Simulation summary

With r2SCAN, we obtain for Zn₃Pd₂ [#166] a plasma energy ħω_p of 6.56 eV, an rms Fermi velocity ⟨v_F²⟩^(1/2) of 11.3 ×10⁵ m/s, an electrical resistivity times electron MFP of 13.1 ×10⁻¹⁶ Ω m², a minimum plasma frequency of 4.89 eV, a maximum plasma frequency of 7.25 eV and a ρ_0λ along the best axis of 11.0 ×10⁻¹⁶ Ω m².